{"formula": "KAu11Ga20", "sg": "P-3m1", "xc": "r2SCAN+rVV10", "formation energy [eV/atom]": -0.20}
{"formula": "YTe2S", "sg": "Cmcm", "xc": "r2SCAN+rVV10", "calculated band gap [eV]": 0.00}
{"formula": "LiMgScWN4", "sg": "Pc", "xc": "r²SCAN", "hydrostatic piezoelectric coefficient [pC/N]": 13.0, "largest piezoelectric shear coefficient [pC/N]": 34.1, "largest coupling of a shear thickness vibration [%]": 25.5}
{"formula": "Ni11O18", "sg": "C2/m", "xc": "r2SCAN+U", "magnetic moment [μB/atom]": 0.00}